Simulation summary

pyrite-type SiN$_{2}$, -2.4% biaxial strain parallel to (001) by r²SCAN → energy relative to the unstrained structure 24.49 meV/atom, average in-plane stress (tensile positive) -23.66 GPa
monoclinic KBiO$_{2}$ (space group C2/c), +2% biaxial strain parallel to (010) by r²SCAN → energy relative to the unstrained structure 4.539 meV/atom, average in-plane stress (tensile positive) 1.884 GPa
GaAlB2N4 (space group R3m), +2% biaxial strain in the (0001) plane, other dimensions held by GGA-PBEsol → energy relative to the unstrained structure 11.15 meV/atom, average in-plane stress (tensile positive) 10.78 GPa
chalcopyrite magnesium silicon arsenide (space group I$\bar{4}$2d), -3% biaxial strain parallel to (001) by GGA-PBEsol → energy relative to the unstrained structure 8.978 meV/atom, average in-plane stress (tensile positive) -2.136 GPa
GeSi3C4 (space group P-4m2), +1.5% uniaxial strain along [001] by r²SCAN → energy relative to the unstrained structure 2.482 meV/atom, uniaxial normal stress (compression negative) 5.008 GPa
Al4N3P (space group P-43m), +2.25% biaxial strain in the (001) plane by MS0 → energy relative to the unstrained structure 8.871 meV/atom, average in-plane stress (tensile positive) 5.051 GPa
monoclinic SrLi$_{2}$GeS$_{2}$Se$_{2}$ (space group C2), (001)-plane biaxial strain: +2%, cell clamped out of plane by PET-OMat-S+D3(BJ) (machine-learned potential) → energy relative to the unstrained structure 5.398 meV/atom, average in-plane stress (tensile positive) 1.898 GPa
Hf2SnS3Se3 (space group P3m1), -3% biaxial strain in the (0001) plane by LDA → energy relative to the unstrained structure 20.45 meV/atom, average in-plane stress (tensile positive) -5.178 GPa
Sn2Ge5Si (space group P3m1), +1.5% uniaxial strain along [0001] by GGA-PBEsol → energy relative to the unstrained structure 2.203 meV/atom, uniaxial normal stress (compression negative) 1.849 GPa
monoclinic SnSi$_{6}$C (space group Pm), -1.5% biaxial strain parallel to (100) by HSE → energy relative to the unstrained structure 6.507 meV/atom, average in-plane stress (tensile positive) -3.887 GPa
hexagonal CoCN$_{2}$ (cobalt cyanamide) (space group P6$_{3}$/mmc), -2% biaxial strain parallel to (0001) by PET-OMAD-S (machine-learned potential) → energy relative to the unstrained structure 4.333 meV/atom, average in-plane stress (tensile positive) -4.173 GPa
ZnSiN2 (space group R-3m), +2.4% uniaxial strain along [0001], other dimensions held by PET-MAD-S 1.6 (machine-learned potential) → energy relative to the unstrained structure 7.811 meV/atom, uniaxial normal stress (compression negative) 12.13 GPa
monoclinic Pb$_{3}$SnS$_{4}$ (space group C2/m), (001)-plane biaxial strain: +1.5%, cell clamped out of plane by r²SCAN → energy relative to the unstrained structure 5.022 meV/atom, average in-plane stress (tensile positive) 1.977 GPa
trigonal InGa$_{5}$As$_{6}$ (space group P31m), uniaxial strain ∥ [11$\bar{2}$0]: +3% by MACE-MPA-0 (machine-learned potential) → energy relative to the unstrained structure 5.178 meV/atom, uniaxial normal stress (compression negative) 2.261 GPa
wurtzite indium monophosphide, -0.8% biaxial strain parallel to (11$\bar{2}$0) by Vashishta (force field) → energy relative to the unstrained structure 1.244 meV/atom, average in-plane stress (tensile positive) -0.901 GPa
Zn2Ge2P2SbAs (space group P1), +0.8% biaxial strain in the (001) plane by r²SCAN → energy relative to the unstrained structure 1.021 meV/atom, average in-plane stress (tensile positive) 0.896 GPa
trigonal MgO (magnesium monoxide) (space group P3m1), under +1.2% shear between [1$\bar{1}$00] and [11$\bar{2}$0] by AM05 → energy relative to the unstrained structure 0.236 meV/atom, tangential stress 0.506 GPa
tetragonal Y$_{2}$O$_{2}$BrI (space group P4mm), under +4.5% shear between [110] and [001] by LDA → energy relative to the unstrained structure 2.286 meV/atom, tangential stress 0.807 GPa
ScAlN2 (space group R-3m), -1.6% uniaxial strain along [11-20] by WC → energy relative to the unstrained structure 3.335 meV/atom, uniaxial normal stress (compression negative) -6.955 GPa
trigonal BaCo$_{2}$F$_{6}$ (space group P$\bar{3}$1m), uniaxial strain ∥ [11$\bar{2}$0]: +0.8% by MACE-MPA-0 (machine-learned potential) → energy relative to the unstrained structure 0.156 meV/atom, uniaxial normal stress (compression negative) 0.375 GPa
orthorhombic Ga$_{2}$AlNP$_{2}$ (space group Imm2), (001)-plane biaxial strain: -3%, cell clamped out of plane by PET-OMAD-S+D3(BJ) (machine-learned potential) → energy relative to the unstrained structure 24.74 meV/atom, average in-plane stress (tensile positive) -8.653 GPa
trigonal AlSnTe$_{3}$ (space group P$\bar{3}$1m), +2% biaxial strain parallel to (0001) by LDA → energy relative to the unstrained structure 7.654 meV/atom, average in-plane stress (tensile positive) 2.001 GPa
rhombohedral CaCuF$_{6}$ (space group R$\bar{3}$), +0.8% biaxial strain parallel to (0001) by SevenNet-l3i5 (machine-learned potential) → energy relative to the unstrained structure 0.096 meV/atom, average in-plane stress (tensile positive) 0.141 GPa
orthorhombic AlB$_{2}$P$_{2}$As (space group Imm2), +0.5% biaxial strain parallel to (100) by r²SCAN → energy relative to the unstrained structure 0.689 meV/atom, average in-plane stress (tensile positive) 1.553 GPa